Calculated properties

Compound & Method & Remark & Work of interfacial separation [J m⁻²] \\
\hline
TiIr3(100)/cubic SrZrO3(100) & r2SCAN+rVV10 & this method failed a lab check: work of separation & 2.01 \\